First-principles data

We ran r2SCAN meta-GGA on PbAs2O4 (P21/c) and found that its E_above_hull is 0.0 meV/atom, its cohesive energy is 4.19 eV/atom, its mass density is 5.73 g cm⁻³ and its formation enthalpy with spin-orbit coupling is -1.297 eV/atom. Experimentally, PbAs2O4 (phase not stated) has a density of 5.85 g/cm³ (298 K).

When K2Ni3Te4 (Fmmm) is calculated with r²SCAN+rVV10, the heat of formation is -0.50 eV/atom.

We ran r2SCAN meta-GGA on Fe3Ni (Pm-3n) and found that its Fe 3d electron count per atom (filled states) is 6.7, its mean energy of the filled iron 3d states measured from the Fermi level is -2.91 eV, its Ni 3d electron count per atom (filled states) is 8.8 and its mean energy of the filled nickel 3d states measured from the Fermi level is -2.69 eV.

When Ca5Ag2Ge (I4/mcm) is calculated with r2SCAN meta-GGA, the reflectance at 450 nm is 48 %, the reflectance at 550 nm is 58 %, the reflectance at 633 nm is 59 % and the reflectance at 650 nm is 60 %.

We ran r2SCAN meta-GGA on YIn2F4 (I4/mmm) and found that its imaginary part of the interband dielectric function at 3 eV is 0.31 and its imaginary part of the interband dielectric function at 5 eV is 0.14.

When Ba2PdPtIn4 (Amm2) is calculated with r2SCAN meta-GGA, the imaginary part of the interband dielectric function at 3 eV is 10 and the imaginary part of the interband dielectric function at 5 eV is 4.4.

When MnC4N6 (P42/mnm) is calculated with r²SCAN shifted to the HSE06 gap, the no(589 nm) is 1.49 and the RI at 589 nm (along c) is 1.98.

When MgMn2Fe2(PO4)4 (Pm) is calculated with r²SCAN+U, the mass density is 3.52 g cm⁻³.